Task: estimate the RPBE ΔSCF on r2SCAN+rVV10 geometries result for a surface Ru atom (bonded to 9 Ru, and to O of the adsorbate; 1.2 Å below the adsorbate-free surface's top heavy atom) beside reacted N2O (split into N2 (on Ru) and O (on Ru)) on Ru(0001), with a quarter layer of O in hcp hollows (2×2) (coverage 0.99 per nm²) (remark: other products may be lower).
Answer: Ru 3d5/2 BE (vs. E$_{F}$, one-point calibration to experiment) 279.87 eV and Ru 3d5/2 binding energy shift relative to the substrate peak -0.12 eV

Q: What does r2SCAN ΔSCF on r2SCAN+rVV10 geometries give for a surface Ru atom (bonded to 6 Al and 4 Ru, and to O of the adsorbate; 0.1 Å above the adsorbate-free surface's top heavy atom) beside intact adsorbed SiMe3(OH) on bare RuAl(110) surface (coverage 1.00 per nm²) (remark: its lab check passed, but had no case like this; its calibration, in a metal, may not carry over)?
A: The Ru 3d5/2 BE (vs. E$_{F}$, one-point calibration to experiment) is 278.78 eV.